DFT results

Compound, Symmetry, System, Theory, Remark, Result, lab value
SrAl2SiO3N2, P212121, -, r²SCAN, -, volume per atom 12.6 A^3/atom, -
K3Ca2SbO6, C2/m, -, r²SCAN+rVV10, -, bulk modulus K 83 GPa, -
Y3Zr2N4, P-3m1, -, r²SCAN, -, bulk modulus K 150 GPa, -
ThIr3, Pm-3m, (221) face, r²SCAN, -, work function Φ 3.88 eV, -
CaHf4N6, Cmcm, -, HSE06, -, computed electronic band gap 1.60 eV, -
In3GaSb4, I-42m, Sb vacancy defect (Vac_Sb), a hydrogen-like model (on r²SCAN+rVV10's band mass), a hydrogen-like estimate, energy distance from the anion vacancy's deepest charge transition level to the closer band edge with the DD-RSH-CAM hybrid functional 0.00 eV; donor level below the CBM (DD-RSH-CAM) 0.00 eV, -
orthorhombic silicon diselenide, -, -, an optimally tuned hybrid with spin-orbit coupling, -, computed electronic band gap 3.53 eV, SiSe2 (phase not stated): band gap = 2.4 eV
TlPrTe4, P4/nbm, -, r²SCAN, -, volume per atom 35.3 A^3/atom, -
GaMoO4, I41md, -, r²SCAN+U, -, maximum local moment m_max 0.54 μ_B; spontaneous magnetization 0.00 T; energy by which FM order is favored over the best competing order -9 meV per magnetic atom, -
TiW2O8, C2/c, -, HSE06, -, volume per atom 11.8 A^3/atom, -
ScGaO3, P63cm, -, r²SCAN, -, volume per atom 10.9 A^3/atom, -
CdBeS2, Pna21, (010) face, "HSE06, as a correction to r²SCAN+rVV10", -, HSE06 E_vac − E_VBM at the most stable surface 6.79 eV; electron affinity χ calculated with HSE06 3.05 eV, -